DFT results

Compound, Case, Method, Remark, Minimum bond distance r_min(Pt–Pt) [Å], Largest bond length d(Pt–Pt) [Å], Substrate–adsorbate bond distance d(Pt–Mo) [Å]
clean Pt(111), "surface Pt atom (bonded to 9 Pt, and to Mo of the adsorbate; 0.1 Å above the adsorbate-free surface's top heavy atom; one of 2 alike) beside the adsorbed product of the step MoO2Cl* → MoO2* + Cl* (earlier: MoO2Cl2 dissociates at its bond to Cl), coverage = 0.94/nm2", r2SCAN+rVV10, the program warned about the relaxation's electronic state; the product may have lower forms, 2.68, 2.95, 2.49